First-principles data

formula & system & method & remark & total binding energy of the two coadsorbed reactants relative to the free molecules and surface (negative if bound) [eV] & ΔE (separated reactants → separated products) [eV] & energy of the separated products relative to the separated reactants for the best site found [eV] & reaction energy from separated reactants to adsorbed products [eV] & combined desorption energy of the two volatile products [eV] \\
\hline
α-cristobalite SiO2(101) with 4.9 NH2 per nm² & etch step (*O)3Si(NH2) + HF(g) + HF(g) → (*O)3SiF + HF(g) + NH3(g) (HF replacing NH2, with a second HF as the proton's relay), 1.63 nm² cell & rev-vdW-DF2//r2SCAN+rVV10 & not checked against measurements; the surface is metastable, as it has a lower form & -1.39 & -0.58 & -0.75 & -1.40 & 0.82 \\